Q: What does GGA-PBEsol give for the band of the symmetric N-C stretch of CH3 bonded to N (mixed with the rock of CH3 bonded to N; Si-N stretch of N bonded to two C and Si; one mode per cell) at the reacting site after the step SiMe3(NMe2) → SiMe3* + NMe2* on clean (100) face of silicon with p(2×2)-ordered buckled dimers (simulation cell of 1.2 nm²) (remark: the product may have lower forms)?
A: The harmonic vibrational wavenumber ν̃ is 982 cm-1.

Task: estimate the r2SCAN+rVV10 result for the band of the bend of NH bonded to two Si (the lower in wavenumber of 2 such; one mode per cell) on amorphous Si3N4 with 4.3 F and 4.3 NH per nm² (simulation cell of 1.2 nm²) (remark: such values missed their lab check in r2SCAN+rVV10; one small patch, and a learned potential made the glass).
Answer: harmonic vibrational wavenumber ν̃ 1025 cm-1 and harmonic wavenumber with deuterium substituted for hydrogen 811 cm-1

Task: estimate the r2SCAN+rVV10 result for a gain peak (mostly the rock of CH3 bonded to C) in the infrared difference spectrum (after less before, reacting groups only, field normal to the surface, 20 cm-1 line width) of the step O-H* + Hf(MeCp)2Me(OMe) → O-Hf(MeCp)2(OMe)* + CH4 on hydroxylated α-Al₂O₃(0001) slab bearing 15.3 bridging OH per square nanometer of surface (simulation cell of 1.4 nm²) (remark: such values missed their lab check in r2SCAN+rVV10; the product may have lower forms).
Answer: harmonic vibrational wavenumber ν̃ 1035 cm-1

Q: What does r²SCAN give for Hᵢ-Li_Zn in InGaZnO₄ (space group P2/m) (Ga and Zn ordered in rows, charge 0, C1 symmetry, local vibrational mode: the 3rd highest of 3, a bend or wag of H across its bond to O)?
A: The ω_harm is 1046 cm-1, the harmonic wavenumber with deuterium substituted for the hydrogen atom of the defect is 776 cm-1 and the harmonic frequency ω with an O atom 1.00 Å away from the defect's H labeled as ¹⁸O instead of ¹⁶O is 1044 cm-1.

Task: estimate the ωB97X-D3(BJ) result for gaseous NiF3⁺ (quintet, cation of: nickel trifluoride) (remark: a ground state's spin is unsure).
Answer: harmonic frequency 1 of 6 (lowest to highest) 73 cm-1, harmonic frequency 2 of 6 (lowest to highest) 135 cm-1, harmonic frequency 3 of 6 (lowest to highest) 142 cm-1, harmonic frequency 4 of 6 (lowest to highest) 218 cm-1, harmonic frequency 5 of 6 (lowest to highest) 733 cm-1 and harmonic frequency 6 of 6 (lowest to highest) 910 cm-1

Task: estimate the r²SCAN result for Hᵢ-Mg_Si in alpha-quartz SiO₂ (charge -1, C1 symmetry, local vibrational mode: the highest of 3, mainly a stretch of O-H).
Answer: ω_harm 3481 cm-1, vibrational wavenumber in the harmonic approximation using a cell with 72 sites and a single k point 3613 cm-1, harmonic wavenumber with deuterium substituted for the hydrogen atom of the defect 2534 cm-1 and harmonic frequency ω with an O atom 0.98 Å away from the defect's H labeled as ¹⁸O instead of ¹⁶O 3470 cm-1

Q: What does r2SCAN+rVV10 give for a gain peak (mostly the umbrella of CH3 bonded to Si) in the infrared difference spectrum (after less before, reacting groups only, field normal to the surface, 20 cm-1 line width) of the step O-H* + SiMe3(NMe2) → O-SiMe3* + HNMe2 on hydroxylated monoclinic HfO₂(-111) slab carrying 2.3 bridging and 2.3 terminal OH groups per square nanometer (simulation cell of 1.3 nm²) (remark: such values missed their lab check in r2SCAN+rVV10; the product may have lower forms)?
A: The harmonic vibrational wavenumber ν̃ is 1271 cm-1.

Task: estimate the GGA-PBEsol result for the band of the torsion of OH bonded to Ga (mixed with the Ga-O stretch of OH bonded to Ga; torsion of OH2 bonded to Ga; the highest in wavenumber of 4 such; one mode per cell) on GaN(0001) with a full mixed monolayer on the first-layer Ga atoms (75% OH, 25% H₂O) (simulation cell of 1.0 nm²) (remark: the slab has an unscreened polarization field).
Answer: harmonic vibrational wavenumber ν̃ 679 cm-1

Task: estimate the ωB97X-D3(BJ) result for gaseous SeBr3 (name: selenium tribromide).
Answer: harmonic frequency 1 of 6 (lowest to highest) 65 cm-1, harmonic frequency 2 of 6 (lowest to highest) 101 cm-1, harmonic frequency 3 of 6 (lowest to highest) 103 cm-1, harmonic frequency 4 of 6 (lowest to highest) 186 cm-1, harmonic frequency 5 of 6 (lowest to highest) 218 cm-1 and harmonic frequency 6 of 6 (lowest to highest) 328 cm-1

Task: estimate the HSE06 at r2SCAN's lattice result for Ta on Hf's site next to interstitial O in HfZrO4 (space group Pc) (polar orthorhombic phase, Hf and Zr in alternate (001) planes, charge +1, at a 3-fold site of O, C1 symmetry, local vibrational mode: the only one, mainly a stretch of O-O) (remark: its lab check passed, but had no case like this).
Answer: ω_harm 1058 cm-1

Task: estimate the r²SCAN result for Mg_Si-Cl_C in 4H-SiC (4H polytype, charge -1, C1 symmetry, local vibrational mode: the only one, mostly of atoms other than the defect's Mg) (remark: may lie within the host's longitudinal optical band).
Answer: ω_harm 966 cm-1

Q: What does rev-vdW-DF2 give for the band of the Hf-Cl stretch of Cl bonded to Hf (the higher in wavenumber of 2 such; one mode per cell) at the reacting site after the step O-H* + HfCl4 → O-HfCl3* + HCl on Ge(100)-(2×1) surface made up of H–Ge–Ge–OH dimers with all OH groups on one side of the row (simulation cell of 1.3 nm²) (remark: the product may have lower forms)?
A: The harmonic vibrational wavenumber ν̃ is 368 cm-1.

Task: estimate the ωB97X-D3(BJ) result for gaseous YOF⁻ (doublet, anion of: fluorooxoyttrium).
Answer: harmonic frequency 1 of 3 (lowest to highest) 178 cm-1, harmonic frequency 2 of 3 (lowest to highest) 471 cm-1 and harmonic frequency 3 of 3 (lowest to highest) 792 cm-1